First-principles data

| formula | space group | case | method | average outward displacement of the defect's nearest neighbors [angstrom] | greatest distance moved by any host atom [angstrom] |
|---|---|---|---|---|---|
| orthorhombic Ba2Pt3Ga | Pmm2 | V_Ba^× (next to 4 Ga and 8 Pt), 24 atoms/cell | r2SCAN | -0.011 | 0.146 |
| monoclinic Mg6RhPt | C2/m | Mg_Rh^×, 32 atoms/cell | PBEsol | 0.164 | 0.172 |
| tetragonal Ti2RhPtCu2Al2 | P-4m2 | V_Cu^× (site 1 of 2), 32 atoms/cell | r2SCAN | -0.061 | 0.122 |
| rhombohedral Pb3SnS3Se | R3m | Pb_Se^×, 32 atoms/cell | r2SCAN | 0.070 | 0.138 |
| Ta4Mo3Ir | Pmmm | neutral Mo vacancy (8-fold site), 32-atom cell | r2SCAN | -0.046 | 0.051 |
| rhombohedral Zr2TiMoC4 | R3m | V_Zr^× (site 2 of 2), 32 atoms/cell | r2SCAN | 0.038 | 0.147 |
| Cu3VS2Te2 | Cmm2 | neutral Cu vacancy (site 1 of 2), 32-atom cell | r2SCAN | -0.042 | 0.122 |
| triclinic SrAg3Ga9 | P-1 | V_Ga^× (10-fold site), 26 atoms/cell | PBEsol | -0.164 | 0.244 |
| monoclinic ordered W0.75Mo0.25S1.25Te0.75 | Pm | V_S^× (site 2 of 5), 24 atoms/cell | r2SCAN+rVV10 | -0.004 | 0.069 |
| orthorhombic Rb2P3 | Fmmm | V_Rb^× (10-fold site), 30 atoms/cell | r2SCAN | 0.058 | 0.187 |
| rhombohedral LiReO3 | R3c | V_Re^×, 40 atoms/cell | r2SCAN | 0.181 | 1.376 |
| hexagonal Mg2Ni3In3 | P63/mcm | Ni_Mg^×, 32 atoms/cell | r2SCAN | -0.177 | 0.280 |
| monoclinic Ga2Al4AsSb5 | C2 | Sb_Al^× (next to 4 Sb), 36 atoms/cell | r2SCAN | 0.248 | 0.258 |
| tetragonal Sc2Ir5P2 | P4/mmm | V_Ir^× (14-fold site), 36 atoms/cell | r2SCAN | 0.004 | 0.035 |
| tetragonal HfNbRh6 | P4/mmm | Hf_Nb^×, 32 atoms/cell | r2SCAN | 0.028 | 0.030 |
| Ba3In5 | P63/mmc | neutral In vacancy (10-fold site), 32-atom cell | r2SCAN | 0.005 | 0.218 |